Simulation summary

Ge–O bond cleavage of the Ge(GeH$_3$)$_2$(OH)–OGeH$_3$ cluster (native GeOx model) by HCl in water, with 3 extra water molecules treated explicitly, 1 mol L⁻¹ preassembled etchant, via an associative pathway by r²SCAN-D4/SMD//B3LYP-D4 (remark: this method missed its lab check; in ωB97M-V/SMD it lies below a neighboring minimum, so is no barrier from that side) -> ΔG‡(TS2) with respect to the separated reactants for Ge–O bond scission at 25 °C 12.8 kJ mol⁻¹